Computed values

Formula & Case & Theory & Remark & Result \\
\hline
wurtzite GaN with substitutional Be (8.33% of cations) and substitutional O (8.33% of anions) & stress-free, one quasi-random Ga44Be4N44O4 cell, single domain & LDA & not checked against measurements & piezoelectric constant e33 0.83 C/m²; piezoelectric constant e31 -0.28 C/m²; piezoelectric constant e15 -0.20 C/m²; piezoelectric constant e31,f of a clamped film -0.49 C/m² \\
Y-doped wurtzite AlN with Y on 8.33% of cation sites, confined to alternate (0001) planes & stress-free, Al44Y4N48 cell, single domain & r2SCAN & not checked against measurements & piezoelectric constant e33 1.55 C/m²; piezoelectric constant e31 -0.60 C/m²; piezoelectric constant e15 -0.35 C/m²; piezoelectric constant e31,f of a clamped film -1.10 C/m² \\
wurtzite AlN with Zn on 8.33% of the cation sites and Zr on 8.33% of the cation sites & (0001) film at -3% biaxial strain, one quasi-random Al40Zn4Zr4N48 cell, single domain & LDA & not checked against measurements & piezoelectric constant e33 1.38 C/m²; piezoelectric constant e31 -0.89 C/m²; piezoelectric constant e15 -0.63 C/m²; piezoelectric constant e31,f of a clamped film -1.36 C/m² \\
Hf$_{0.5}$Zr$_{0.5}$O$_{2}$ (polar orthorhombic Pca2₁) doped with Y on 6.25% of the cation sublattice and charge-balanced by vacancies on 1.56% of O sites & (001) film at +2% biaxial strain, one quasi-random Hf15Zr15Y2O63 cell, single domain, axis 1 the long one and 3 along the polarization as counted from fluorite & PBEsol & not checked against measurements & piezoelectric constant e33 -1.90 C/m²; piezoelectric constant e31 -2.53 C/m²; piezoelectric constant e32 -1.79 C/m²; piezoelectric constant e15 -0.51 C/m²; piezoelectric constant e24 0.50 C/m² \\
wurtzite Al0.67Sc0.33N with Ca on 2.08% of the cation sites and Ti on 2.08% of the cation sites & stress-free, one quasi-random Al30Sc16TiCaN48 cell, single domain & HSE06 & not checked against measurements & piezoelectric constant e33 2.62 C/m²; piezoelectric constant e31 -0.68 C/m²; piezoelectric constant e15 -0.23 C/m²; piezoelectric constant e31,f of a clamped film -2.46 C/m² \\
wurtzite-structure AlN containing 8.33 at.% magnesium and 8.33 at.% tin relative to total cations & stress-free, one quasi-random Al40Mg4Sn4N48 cell, single domain & LDA & not checked against measurements & piezoelectric constant e33 1.76 C/m²; piezoelectric constant e31 -0.70 C/m²; piezoelectric constant e15 -0.40 C/m²; piezoelectric constant e31,f of a clamped film -1.30 C/m² \\
ZrO$_{2}$ (polar orthorhombic Pca2₁) doped with Sr on 3.12% of the cation sublattice and charge-balanced by vacancies on 1.56% of O sites & (111) film at -2% biaxial strain, one quasi-random Zr31SrO63 cell, single domain, axis 1 the long one and 3 along the polarization as counted from fluorite & LDA & not checked against measurements & piezoelectric constant e33 -2.64 C/m²; piezoelectric constant e31 -0.92 C/m²; piezoelectric constant e32 -2.21 C/m²; piezoelectric constant e15 -0.09 C/m²; piezoelectric constant e24 0.72 C/m² \\
wurtzite-structure AlN containing 12.5 at.% lithium and 25 at.% silicon relative to total cations & stress-free, one quasi-random Al30Si12Li6N48 cell, single domain & PBEsol & not checked against measurements & piezoelectric constant e33 1.69 C/m²; piezoelectric constant e31 -0.58 C/m²; piezoelectric constant e15 -0.29 C/m²; piezoelectric constant e31,f of a clamped film -1.10 C/m² \\